As grain-boundary diffusion in fcc Cu along the Σ5 (210)[001] symmetric tilt boundary / r²SCAN (remark: this method missed its lab check) / energy of the substitutional As above the most stable state of As there 0.00 eV / energy of the pair of substitutional As and a vacancy on Cu sites above the most stable state of As there 0.43 eV / energy of the As interstitial or interstitialcy above the most stable state of As there 0.31 eV